Calculated properties

MoH2(cyclo[CCHCHCHCH])Cp adsorbed on Si-terminated tetragonal MoSi2(112) / r2SCAN+rVV10//rev-vdW-DF2 (remark: the same calculation in rev-vdW-DF2 missed its lab check) / formation energy w.r.t. Mo(s) + CH4(g) + H2(g) 11.10 eV
atomic O adsorbed on Rh(111) precovered with 6.0 CO per nm², 1.01 nm² cell / rev-vdW-DF2 (remark: this method missed its lab check on clean surfaces) / reaction energy of formation from gaseous H2O and gaseous H2 0.53 eV / ΔE_ads relative to the clean surface (positive = weaker adsorption) 0.32 eV
one N atom replacing one O atom in amorphous In-Ga-Zn oxide (In:Ga:Zn atomic ratio 3:1:1), E_F = E_C, relative to ½N2 and ½O2, O site with In neighbors at 2.12, 2.24, 2.34 and 2.37 Å in the pristine host / HISS (remark: a learned potential made the glass; not checked against measurements, and a related check on crystals missed; one site in one model; includes a lasting rearrangement of the glass) / defect formation energy, q = +1 5.23 eV
Zr(CH2)(CH3) adsorbed on Si-terminated ZrSi2(021) (axes c < a < b) / RPBE//rev-vdW-DF2 (remark: the same calculation in rev-vdW-DF2 missed its lab check) / formation energy w.r.t. Zr(s) + CH4(g) + H2(g) 0.58 eV
tungsten vacancy defect in the amorphous phase of W36Si14N50, mean value over the sites sampled / PBEsol on r2SCAN geometries (remark: not checked against measurements; a learned potential made the glass; sites were chosen for an easy hop of the host's atom) / formation energy referenced to bulk W 1.31 eV
cyclo[CCCH(O)CHCH] adsorbed on Ru(10-15) / optB88-vdW//rev-vdW-DF2 (remark: the same calculation in rev-vdW-DF2 missed its lab check) / formation energy referenced to gas-phase H2O, CH4 and H2 5.11 eV
interstitial O2 molecule in a-InGaZnO of composition In:Ga:Zn = 1:4:1, site: beside a void, form at q = 0: triplet O2, metal bonds: none on either O, E_C − E_F = 0 eV, reference: O2(g) / DD-PBE0 (remark: a learned potential made the glass; not checked against measurements, and a related check on crystals missed; without dispersion; one site in one model) / defect formation energy, q = 0 1.35 eV / defect formation energy, q = -1 0.17 eV / defect formation energy, q = -2 -1.05 eV
an O vacancy near the interface of amorphous HfO2 on amorphous In2O3, 6.5 Å into the amorphous In2O3 from interface 1, at a site bonded to 4 In, Fermi level at the VBM of amorphous In2O3, against O2 molecules / HISS (remark: one site in one model; a charge may be bound only by the small cell; not checked against measurements) / formation energy (q = +1) 0.96 eV
CHC/C54-TiSi2(131) (Si/Ti-terminated, axis convention a < b < c) / optB88-vdW//rev-vdW-DF2 (remark: the same calculation in rev-vdW-DF2 missed its lab check) / reaction energy of formation from gaseous CH4 and gaseous H2 2.45 eV
one Cl atom replacing one O atom in amorphous In-Ga-Zn oxide (In:Ga:Zn atomic ratio 2:2:1), site mean, E_F set to the CBM, μ values = ½E(Cl2) and ½E(O2) / HSE06 (relaxed in HSE06) (remark: a learned potential made the glass; not checked against measurements; some of its traps are shallow in r2SCAN, and may ionise in a larger cell) / defect formation energy, q = -1 3.17 eV
Mo(CH3NCH2)/Mo(110) / RPBE//rev-vdW-DF2 (remark: the same calculation in rev-vdW-DF2 missed its lab check) / energy of formation from Mo(s), CH4(g), NH3(g) and H2(g) 2.92 eV
one added water molecule (whole or as two hydroxyls) in amorphous In-Zn oxide (In:Zn = 2:1), at a site beside a void where it rests at charge 0 as two hydroxyls, with O bonded to Zn at 1.99 Å, In at 2.29 Å, In at 2.33 Å, and O bonded to Zn at 1.94 Å, Zn at 2.06 Å, In at 2.37 Å, Fermi level at the conduction band minimum, against water vapour / DD-PBE0 (remark: a learned potential made the glass; not checked against measurements, and a related check on crystals missed; without dispersion; one site in one model; includes a lasting rearrangement of the glass) / defect formation energy, q = 0 -1.00 eV
one Cl atom replacing one O atom in amorphous In-Ga-Zn oxide (In:Ga:Zn atomic ratio 1:2:1), originally four-coordinate O site, 1.99 Å to Zn, 2.16 Å to In, 2.18 Å to Ga, 2.23 Å to In, Fermi level at the bottom of the conduction band, ½Cl2 and ½O2 as references / DD-PBE0 (remark: a learned potential made the glass; not checked against measurements; one site in one model; includes a lasting rearrangement of the glass) / defect formation energy, q = -1 1.68 eV
Rh(acac)2 adsorbed on Al/Rh-terminated RhAl(110), acac: acetylacetonate / rev-vdW-DF2 (remark: this method missed its lab check) / energy of formation from Rh(s), CH4(g), H2O(g) and H2(g) 9.21 eV
Ti(N(CH3)2)3 adsorbed on Si-terminated TiSi(210) (axes b < c < a) / RPBE//rev-vdW-DF2 (remark: the same calculation in rev-vdW-DF2 missed its lab check) / energy of formation from Ti(s), CH4(g), NH3(g) and H2(g) 5.34 eV
Me-amd adsorbed on Si-terminated CoSi2(111), Me-amd: N,N'-dimethylacetamidinate / r2SCAN+rVV10//rev-vdW-DF2 (remark: the same calculation in rev-vdW-DF2 missed its lab check) / formation energy referenced to gas-phase CH4, NH3 and H2 3.33 eV
nitrogen vacancy near the Si2N2O/Si(001) interface, depth 0.7 Å from interface 2 into amorphous Si2N2O, site bonded to 3 Si, E_F at VBM(Si), relative to gas-phase N2 molecules / HSE06 (remark: one site in one model; the defect moves or rebonds away from this site; not checked against measurements) / formation energy (q = +1) 0.61 eV / formation energy (q = 0) 1.92 eV / formation energy (q = -1) 2.92 eV
CH3C(CH)CH2/W(110) / r2SCAN+rVV10//rev-vdW-DF2 (remark: the same calculation in rev-vdW-DF2 missed its lab check) / reaction energy of formation from gaseous CH4 and gaseous H2 1.78 eV
vacant O site near the interface of the HfO2/SiO2 stack on the (110) face of Si, 3.5 Å into the amorphous HfO2 from interface 2, the first interface of SiO2 with HfO2, at a site bonded to 3 Hf, Fermi level at the VBM of Si, against O2 molecules / HSE06 (remark: one site in one model; a nearby site is lower; a lower state of another sort isn't counted; not checked against measurements) / formation energy (q = 0) 6.50 eV
CHNH2/Co(0001) / r2SCAN+rVV10//rev-vdW-DF2 (remark: the same calculation in rev-vdW-DF2 missed its lab check) / formation energy referenced to gas-phase CH4, NH3 and H2 1.30 eV
one N atom replacing one O atom in amorphous Ga-Zn oxide (Ga:Zn atomic ratio 1:5), E_F at CBM, vs. ½N2 and ½O2, original O-site coordination: 1 Ga (1.82 Å) + 3 Zn (1.96, 2.02, 2.38 Å) / HSE06 (remark: a learned potential made the glass; not checked against measurements, and a related check on crystals missed; a single hole may be bound too weakly; one site in one model) / defect formation energy, q = 0 4.44 eV
an interstitial O2 molecule in amorphous InGaZnO4 (cooled at 3 K/ps), at a site beside a void where it rests at charge 0 as a triplet O2 molecule, with O bonded to no metal, and O bonded to no metal, Fermi level at the conduction band minimum, against O2 gas / HSE06 (relaxed in HSE06) (remark: a learned potential made the glass; not checked against measurements, and a related check on crystals missed; without dispersion; one site in one model) / defect formation energy, q = 0 1.13 eV
O at an interstitial site in a-Ga2O3, E_F = E_c, μ = ½E(O2), O_a–O_b peroxo species when q = 0, r(O_a–Ga) = 2.07, 2.08 Å, r(O_b–Ga) = 1.92, 1.96 Å / HISS (remark: a learned potential made the glass; not checked against measurements, and a related check on crystals missed; one site in one model) / defect formation energy, q = 0 0.73 eV / defect formation energy, q = -2 -3.30 eV
CH2CH/Cu(111) / r2SCAN+rVV10//rev-vdW-DF2 (remark: the same calculation in rev-vdW-DF2 missed its lab check) / reaction energy of formation from gaseous CH4 and gaseous H2 2.80 eV